Simulation summary

When sodium tin tribromide (P1) (Cm order with 57% unlike pairs) is calculated with rev-vdW-DF2, the ΔE relative to the Cmc21 configuration is 0.417 meV per atom.
We ran vdW-DF-C09 on InSbTe3 (Cmm2) (remark: doubtful: it includes the strain energy of another functional's geometry) and found that its ΔE relative to the Cmc21 configuration is 21.11 meV per atom.
When BaCaHgP2 (P1) (P1 order with 64% unlike pairs) is calculated with LDA (remark: doubtful: it includes the strain energy of another functional's geometry), the ΔE relative to the Cmc21 configuration is 83.68 meV per atom.